With DFT-HSE06, we obtain for PuF3 (P63/mmc) a largest spin moment on one atom of 4.979 μB.

With DFT-PBEsol, we obtain for NaCuMnTeSe (P3m1, trigonal) a largest spin moment on one atom of 3.978 μB.

Calculations on Cs<sub>2</sub>MnF<sub>5</sub> (P4/mmm, tetragonal) with DFT (LDA) (remark: not the ground state) yield a largest spin moment on one atom of 3.543 μB, a magnetocrystalline anisotropy (positive for an easy axis) of 0.169 meV/atom, a magnetocrystalline anisotropy per volume (positive for an easy axis) of 1.382 MJ/m³ and an orbital moment of the most magnetic element of -0.024 μB.

With DFT-PBEsol, we obtain for Sr<sub>2</sub>UCu<sub>2</sub>S<sub>5</sub> (C2/m, monoclinic) (+1% axial strain in the [001] direction) a largest spin moment on one atom of 1.735 μB, an energy relative to the unstrained cell of 0.546 meV/atom and a uniaxial stress, positive in tension of 0.850 GPa.

With HLE17, we obtain for NpB<sub>6</sub> (P4/mmm, tetragonal) a largest spin moment on one atom of 4.360 μB.

With DFT-HSE06, we obtain for Tl<sub>2</sub>FeF<sub>5</sub> (P4/mmm, tetragonal) a largest spin moment on one atom of 4.315 μB.

With DFT-PBEsol, we obtain for Li<sub>2</sub>PbCrO<sub>4</sub> (I-42m, tetragonal) a largest spin moment on one atom of 1.538 μB.

With r2SCAN+SOC, we obtain for HoKSe<sub>2</sub> (R-3m, rhombohedral) (lattice fixed to that of HoTlSe<sub>2</sub>) a largest spin moment on one atom of 3.764 μB and a largest orbital moment on one atom, in size of 0.989 μB.